Computed values

orthorhombic platinum palladium silicide (PtPdSi2) (Pmn2_1) / LDA / density of states within about 0.2 eV of the Fermi energy 0.268 states/eV per atom
tetragonal BaPPd2Sb (P4mm) / rVV10 (remark: doubtful) / density of states within about 0.2 eV of the Fermi energy 0.391 states/eV per atom
tetragonal CuInO2 (copper indium oxide) (P4mm) / AM05 (remark: doubtful) / density of states within about 0.2 eV of the Fermi energy 0.266 states/eV per atom / Fermi velocity averaged over the Fermi surface 6.070 10⁵ m/s
NaCl-type cadmium(II) selenide / PBEsol (remark: doubtful) / density of states within about 0.2 eV of the Fermi energy 0.195 states/eV per atom
ZrTaNb2N4 (P-6m2), +3% uniaxial strain along [0001] / WC / density of states within about 0.2 eV of the Fermi energy 0.230 states/eV per atom
Cr (Im-3m) / LDA (remark: doubtful) / density of states within about 0.2 eV of the Fermi energy 0.686 states/eV per atom / Fermi velocity averaged over the Fermi surface 5.575 10⁵ m/s
cubic monostrontium ruthenate / PBE (remark: not the ground state) / density of states within about 0.2 eV of the Fermi energy 0.408 states/eV per atom / spin polarization near the Fermi level -9.09 %
TaW2MoN4 (Amm2) / PBEsol / density of states within about 0.2 eV of the Fermi energy 0.439 states/eV per atom
Heusler Co2GaMn (Fm-3m) / PBE / density of states within about 0.2 eV of the Fermi energy 0.520 states/eV per atom / Fermi velocity averaged over the Fermi surface 1.988 10⁵ m/s / spin polarization near the Fermi level 77.85 % / largest atomic spin magnetic moment 2.563 μB; vs measured: ordered moment = 3 μB (L21, for Mn)
rhombohedral lithium titanium iridium boride (Li3Ti2Ir3B) (R3m), on the lattice of Li3Zr2Ir3B / PBEsol / density of states within about 0.2 eV of the Fermi energy 0.701 states/eV per atom / spin polarization near the Fermi level 12.19 % / largest atomic spin magnetic moment 0.134 μB
hexagonal Ni2In (P63/mmc), at 6 GPa / vdW-DF-cx (remark: doubtful: the average over energy may be far from the value at the Fermi level itself, and can even change the other way) / density of states within about 0.2 eV of the Fermi energy 0.664 states/eV per atom
gamma-titanium monohydride (P4_2/mmc), at 5 GPa / PBE / density of states within about 0.2 eV of the Fermi energy 0.572 states/eV per atom / Fermi velocity averaged over the Fermi surface 2.496 10⁵ m/s
hexagonal Cr2AlC (chromium aluminium carbide) (P6_3/mmc), on the lattice of V2AlC / PBE / density of states within about 0.2 eV of the Fermi energy 0.801 states/eV per atom / spin polarization near the Fermi level 11.14 % / largest atomic spin magnetic moment 0.740 μB
cubic NbN (niobium(III) nitride) (Fm-3m) / PBE / density of states within about 0.2 eV of the Fermi energy 0.502 states/eV per atom
orthorhombic CGe3PbSi3 (Pmm2), +1% biaxial strain in the (100) plane / PBE / density of states within about 0.2 eV of the Fermi energy 0.196 states/eV per atom
In2Te3 (indium sesquitelluride), isolated sheet, +1% biaxial strain in its plane / SCAN / density of states within about 0.2 eV of the Fermi energy 0.328 states/eV per atom